Simulation summary

compound  system  method  remark  E_int at R = 0.6 Å [eV]  E_int at R = 0.7 Å [eV]  E_int at R = 0.8 Å [eV]  E_int at R = 0.9 Å [eV]  E_int at R = 1 Å [eV]  E_int at R = 1.1 Å [eV]
isolated neutral P–Sn atom pair  pair energy minus the sum of the isolated-atom energies, lowest state found  scalar-relativistic r2SCAN  not checked against measurements  817.5  498.1  300.2  184.7  117.4  76.70